Simulation summary

Hf2Co2Zn in Immm, (100) surface, 8.0 Å film
functional: mBEEF
remark: doubtful: it includes the strain energy of another functional's geometry
surface energy: 2.03 J/m2

Ca3 In3 Pd1 Sn2 in #189, (10-10) surface, film thickness 6.5 Å
functional: rev-vdW-DF2
remark: doubtful: it includes the strain energy of another functional's geometry
surface energy: 0.82 J/m2

Al1 Co1 Rh2 in #225, (110) surface, film thickness 4.2 Å
functional: SevenNet-l3i5 (machine-learned potential)
surface energy: 1.94 J/m2

Mg1 Sc2 Se1 in #166, (11-20) surface, film thickness 7.2 Å
functional: r²SCAN+D3(BJ)-ATM
surface energy: 1.11 J/m2